First-principles data

r2SCAN+U and HSE06 run on BaMnO3 [P6_3cm, hexagonal] finished: frequency of the most intense IR-active phonon = 386 1/cm, intensity of the strongest IR band = 1740 km/mol, sum of IR intensities = 3761 km/mol, highest polar LO phonon frequency = 689 1/cm
r²SCAN run on Sc2O2(SeO3) [P2_1/c, monoclinic] finished: frequency of the most intense IR-active phonon = 474 1/cm, intensity of the strongest IR band = 1269 km/mol, sum of IR intensities = 7521 km/mol, highest polar LO phonon frequency = 910 1/cm
r²SCAN run on Cs3ReO5 [Cmcm, orthorhombic] finished: frequency of the most intense IR-active phonon = 642 1/cm, intensity of the strongest IR band = 1550 km/mol, sum of IR intensities = 4737 km/mol, highest polar LO phonon frequency = 877 1/cm
r²SCAN run on La2AgGaS5 [Cmc2_1, orthorhombic] finished: frequency of the most intense IR-active phonon = 201 1/cm, intensity of the strongest IR band = 818 km/mol, sum of IR intensities = 4217 km/mol, highest polar LO phonon frequency = 375 1/cm
r²SCAN run on AlSiP3 [Pnma, orthorhombic] finished: frequency of the most intense IR-active phonon = 483 1/cm, intensity of the strongest IR band = 464 km/mol, sum of IR intensities = 2765 km/mol, highest polar LO phonon frequency = 508 1/cm
r2SCAN+U+rVV10 and HSE06 run on MnRe2O8 [C2/m, monoclinic] finished: frequency of the most intense IR-active phonon = 925 1/cm, intensity of the strongest IR band = 1603 km/mol, sum of IR intensities = 4870 km/mol, highest polar LO phonon frequency = 1019 1/cm
r2SCAN+rVV10 and r2SCAN run on MgCd3Te4 [I-42m, tetragonal] finished: frequency of the most intense IR-active phonon = 247 1/cm, intensity of the strongest IR band = 381 km/mol, sum of IR intensities = 1226 km/mol, highest polar LO phonon frequency = 264 1/cm
r2SCAN+rVV10 and r2SCAN run on C2H8B2F6LiNO [Cmcm, orthorhombic] finished: frequency of the most intense IR-active phonon = 913 1/cm, intensity of the strongest IR band = 904 km/mol, sum of IR intensities = 6333 km/mol, highest polar LO phonon frequency = 3725 1/cm
r²SCAN run on NdGeBO5 [P2_1/c, monoclinic] finished: frequency of the most intense IR-active phonon = 1112 1/cm, intensity of the strongest IR band = 1197 km/mol, sum of IR intensities = 6542 km/mol, highest polar LO phonon frequency = 1208 1/cm
r2SCAN+rVV10 and r2SCAN run on Sr5As3H [P6_3/mcm, hexagonal] finished: frequency of the most intense IR-active phonon = 625 1/cm, intensity of the strongest IR band = 3398 km/mol, sum of IR intensities = 7047 km/mol, highest polar LO phonon frequency = 663 1/cm
r2SCAN+rVV10 and r2SCAN run on SnGeTe2 [Pnma, orthorhombic] finished: frequency of the most intense IR-active phonon = 116 1/cm, intensity of the strongest IR band = 205 km/mol, sum of IR intensities = 749 km/mol, highest polar LO phonon frequency = 183 1/cm
r²SCAN run on CuAlSeS [Cc, monoclinic] finished: frequency of the most intense IR-active phonon = 430 1/cm, intensity of the strongest IR band = 359 km/mol, sum of IR intensities = 1186 km/mol, highest polar LO phonon frequency = 473 1/cm
r²SCAN run on MgCdS2 [P3m1, trigonal] finished: frequency of the most intense IR-active phonon = 325 1/cm, intensity of the strongest IR band = 497 km/mol, sum of IR intensities = 1320 km/mol, highest polar LO phonon frequency = 389 1/cm
r²SCAN run on BaSn2O3 [C2/c, monoclinic] finished: frequency of the most intense IR-active phonon = 415 1/cm, intensity of the strongest IR band = 1329 km/mol, sum of IR intensities = 4465 km/mol, highest polar LO phonon frequency = 673 1/cm
r²SCAN run on MgTi2O5 [P2_1, monoclinic] finished: frequency of the most intense IR-active phonon = 464 1/cm, intensity of the strongest IR band = 708 km/mol, sum of IR intensities = 11467 km/mol, highest polar LO phonon frequency = 897 1/cm
r²SCAN run on LiP [P21/c] finished: frequency of the most intense IR-active phonon = 224 1/cm, intensity of the strongest IR band = 172 km/mol, sum of IR intensities = 815 km/mol, highest polar LO phonon frequency = 432 1/cm
r²SCAN run on SrHfF6 [P2_1/c, monoclinic] finished: frequency of the most intense IR-active phonon = 289 1/cm, intensity of the strongest IR band = 347 km/mol, sum of IR intensities = 2078 km/mol, highest polar LO phonon frequency = 609 1/cm
r²SCAN run on RbCu2VS4 [Ama2] finished: frequency of the most intense IR-active phonon = 483 1/cm, intensity of the strongest IR band = 236 km/mol, sum of IR intensities = 993 km/mol, highest polar LO phonon frequency = 496 1/cm
r2SCAN+rVV10 and r2SCAN run on HgCdTe2 [I-42d, tetragonal] finished: frequency of the most intense IR-active phonon = 124 1/cm, intensity of the strongest IR band = 241 km/mol, sum of IR intensities = 561 km/mol, highest polar LO phonon frequency = 160 1/cm
r2SCAN+U and HSE06 run on FeOSe [P2_1/c, monoclinic] finished: frequency of the most intense IR-active phonon = 513 1/cm, intensity of the strongest IR band = 335 km/mol, sum of IR intensities = 1306 km/mol, highest polar LO phonon frequency = 564 1/cm
r²SCAN run on Rb2PdF6 [Fm-3m, cubic] finished: frequency of the most intense IR-active phonon = 596 1/cm, intensity of the strongest IR band = 788 km/mol, sum of IR intensities = 1027 km/mol, highest polar LO phonon frequency = 628 1/cm
r²SCAN run on YScO2S [P4mm, tetragonal] finished: frequency of the most intense IR-active phonon = 382 1/cm, intensity of the strongest IR band = 2201 km/mol, sum of IR intensities = 4398 km/mol, highest polar LO phonon frequency = 652 1/cm
r2SCAN+rVV10 and r2SCAN run on ScAlTe3 [Ama2] finished: frequency of the most intense IR-active phonon = 177 1/cm, intensity of the strongest IR band = 513 km/mol, sum of IR intensities = 1814 km/mol, highest polar LO phonon frequency = 361 1/cm
r2SCAN+rVV10 and r2SCAN run on BaAgNbSe4 [P2_1/m, monoclinic] finished: frequency of the most intense IR-active phonon = 335 1/cm, intensity of the strongest IR band = 286 km/mol, sum of IR intensities = 1002 km/mol, highest polar LO phonon frequency = 351 1/cm
r²SCAN run on Ca3P3N7 [P2/c] finished: frequency of the most intense IR-active phonon = 965 1/cm, intensity of the strongest IR band = 2886 km/mol, sum of IR intensities = 15494 km/mol, highest polar LO phonon frequency = 1215 1/cm
r²SCAN run on BaY2Si3O10 [P2_1/m, monoclinic] finished: frequency of the most intense IR-active phonon = 902 1/cm, intensity of the strongest IR band = 1866 km/mol, sum of IR intensities = 12441 km/mol, highest polar LO phonon frequency = 1084 1/cm
r²SCAN run on Cd3O2S [Cc, monoclinic] finished: frequency of the most intense IR-active phonon = 349 1/cm, intensity of the strongest IR band = 563 km/mol, sum of IR intensities = 3103 km/mol, highest polar LO phonon frequency = 457 1/cm
r²SCAN run on AgPN2 [I-42d, tetragonal] finished: frequency of the most intense IR-active phonon = 1006 1/cm, intensity of the strongest IR band = 2023 km/mol, sum of IR intensities = 5555 km/mol, highest polar LO phonon frequency = 1131 1/cm
r2SCAN+U and HSE06 run on CaCrP2O7 [P-1, triclinic] finished: frequency of the most intense IR-active phonon = 1122 1/cm, intensity of the strongest IR band = 1282 km/mol, sum of IR intensities = 7779 km/mol, highest polar LO phonon frequency = 1244 1/cm
r2SCAN and HSE06 run on AgTiTeO6 [C2/c] finished: frequency of the most intense IR-active phonon = 436 1/cm, intensity of the strongest IR band = 2217 km/mol, sum of IR intensities = 9077 km/mol, highest polar LO phonon frequency = 742 1/cm
r2SCAN+U and HSE06 run on V4O7F5 [P1, triclinic] finished: frequency of the most intense IR-active phonon = 691 1/cm, intensity of the strongest IR band = 3097 km/mol, sum of IR intensities = 21529 km/mol, highest polar LO phonon frequency = 1057 1/cm
r²SCAN run on La2SnO5 [Pnma, orthorhombic] finished: frequency of the most intense IR-active phonon = 291 1/cm, intensity of the strongest IR band = 1040 km/mol, sum of IR intensities = 6894 km/mol, highest polar LO phonon frequency = 660 1/cm